DFT results

Compound & Case & Method & Remark & Result \\
\hline
otherwise clean Si(001)-2×1 & reaction SiH3* → SiH2* + H* (decomposition of an adsorbed fragment; the group's H moves to a surface Si atom that is bonded to its site, and its Si atom bonds to a surface Si atom that is bonded to its site) at neighbouring atoms of two dimers in one row (Si-SiH3 and Si-H), 2.36 nm² cell & HSE06-D3(BJ)//r2SCAN+rVV10 & r2SCAN+rVV10 missed its lab check on barriers; a state with two lone dangling bonds may have a lower, spin-polarized form & reaction barrier 0.63 eV; reverse activation barrier E_a(rev) 0.84 eV \\
α-cristobalite SiO2(101) with 4.9 single silanols per nm² & reaction O-Ru(EtCp)* + H2O + H2O → O-Ru(OH)* + EtCpH + H2O (co-reactant's ligand exchange; following O-H* + Ru(EtCp)(dmpd) → O-Ru(EtCp)* + Hdmpd; the grafted Ru is bonded to one O and one OH of the surface; dmpd = 2,4-dimethylpentadienyl), 1.63 nm² cell & HSE06-D3(BJ)//r2SCAN+rVV10 & r2SCAN+rVV10 missed its lab check on barriers; a lower path may exist; a spin crossing wasn't calculated & forward reaction barrier from the adsorbed state 1.59 eV; saddle-point energy relative to the separated reactants 0.01 eV \\